r²SCAN+rVV10 predicts that Cd2MnTe3 (P3m1) has a flatness of the equilibrium shape of 1 and a mean surface energy of the equilibrium shape of 0.43 J/m².

DFT-r2SCAN gives NbSmNaKO5 (P4/nmm, tetragonal) a density of 4.81 g/cm³ and an energy above competing phases of -13 meV/atom.

r²SCAN+rVV10 predicts that La5Si2Bi2 (Cmce, orthorhombic) has an elongation of the equilibrium shape of 1.05, a flatness of the equilibrium shape of 1.134, a share of the equilibrium shape on its main form of face of 25 %, a mean surface energy of the equilibrium shape of 0.91 J/m², a formation energy of a 5 nm particle of -0.748 eV per atom and a sphericity of the equilibrium shape of 0.94.

DFT-r2SCAN predicts that Ti2Nb2SiC3 (P63/mmc) has a density of 6.02 g/cm³, an energy above competing phases of 36 meV/atom, a cohesive energy of 7.03 eV/atom and a states at Fermi level of 0.22 per eV per atom.

Experimentally, Mo3Si (Pm-3n) has a formation enthalpy of -113 kJ/mol. r²SCAN+rVV10 predicts that A15 Mo3Si (Pm-3n, cubic) has a formation energy of -0.34 eV per atom.

DFT-r2SCAN gives Y16Si12S (P1, triclinic) (no spin) a formation energy of -0.83 eV per atom.

r²SCAN+rVV10 gives Sm2Te5 (Cmcm, orthorhombic) a bulk modulus of 50 GPa.

DFT-r2SCAN predicts that LuAsSe (Pnma, orthorhombic) has an elongation of the equilibrium shape of 1.01, a flatness of the equilibrium shape of 1.732, a share of the equilibrium shape on its main form of face of 43 %, a mean surface energy of the equilibrium shape of 0.59 J/m², a formation energy of a 5 nm particle of -1.421 eV per atom and a sphericity of the equilibrium shape of 0.87.

DFT-r2SCAN gives Zr2NbC2 (C2/m) a density of 6.69 g/cm³, an energy above competing phases of 80 meV/atom, a cohesive energy of 7.35 eV/atom and a states at Fermi level of 0.47 per eV per atom.

DFT-r2SCAN gives O in an interstitial position in HfAs2 (Pnma, orthorhombic) (remark: in a cell of 24 atoms) a binding energy of one added O atom of 1.66 eV and a volume that one added O atom takes up of 11.9 Å³.

DFT-HSE06 gives Al4CO4 (Cmc21) a calculated least direct gap of 5.34 eV.

DFT-r2SCAN gives an isolated Mo solute atom in MoV15C8 (Cm, monoclinic) a heat of solution of the dopant of 0.33 eV, a heat of solution of the dopant at saturation of 0.39 eV, a change of volume by one atom of the dopant of 2.7 Å³ and a binding energy of the dopant with a vacancy of 0.25 eV.

DFT-r2SCAN predicts that an isolated Se solute atom in B20 NiSi has a heat of solution of Se of 2.13 eV, a heat of solution of Se at saturation of 2.82 eV and a change of volume by one atom of Se of 8.0 Å³.

r²SCAN+U predicts that Ni5O8 (R-3m, rhombohedral) has a bulk modulus of 131 GPa.

the study of adsorption in HSE06+D4 (starting from r²SCAN's structures) gives the (010) surface of CaSc2O4 (Pnma) an adsorption energy of F by HSE06+D4 of -0.225 eV.

DFT-HSE06 gives AgHg2BS4 (Pmn21) a calculated least direct gap of 1.64 eV and a calculated band gap with spin-orbit coupling of 1.63 eV.

DFT-r2SCAN predicts that PmSe (Fm-3m, cubic) has a formation energy of -2.10 eV per atom.

DFT-r2SCAN predicts that MgKSb (P4/nmm, tetragonal) has a formation energy of -0.75 eV per atom.

r²SCAN+rVV10 predicts that Ca4N2S (Cmcm, orthorhombic) has a net magnetic moment of 0.00 μB per atom.

DFT-r2SCAN gives He in an interstitial position in AlTi2N (P6_3/mmc, hexagonal) a binding energy of one added He atom of -3.36 eV, a volume that one added He atom takes up of 4.7 Å³ and a change of the cell's net moment with one He atom added of 0.00 μB.

DFT-HSE06 predicts that stillwellite-type LaSiBO5 (P3_1, trigonal) has a calculated least direct gap of 7.18 eV.

HSE06 with spin-orbit coupling where it matters, at 300 K gives ordered AgAlSe1.5S0.5 (C2, monoclinic) a density-of-states mass of the holes in HSE06 of 1.60 mₑ.

DFT-r2SCAN predicts that the (110) face of Cr4Zr2Si5 (Ibam, orthorhombic) has a surface energy of 1.81 J/m².

r²SCAN+U predicts that MnCaNaO4 (Pnma, orthorhombic) has a shear modulus of 33 GPa and a Young's modulus of 86 GPa.